{"formula": "tetragonal V5B2P", "sg": "#140", "xc": "r2SCAN", "interband imaginary permittivity ε″ at 0.5 eV": 76, "interband imaginary permittivity ε″ at 0.75 eV": 58, "interband imaginary permittivity ε″ at 1 eV": 45, "interband imaginary permittivity ε″ at 1.25 eV": 33, "interband imaginary permittivity ε″ at 1.5 eV": 30, "interband imaginary permittivity ε″ at 2 eV": 24}
{"formula": "tetragonal GaCs4I5", "sg": "#79", "xc": "r²SCAN+rVV10", "mean energy of the filled iodine 5p states measured from the valence band edge [eV]": -1.13}